Simulation summary

K₃CmSb₂O₆ (P3̄m1) / DFT-r2SCAN / volume 19.4 Å³/atom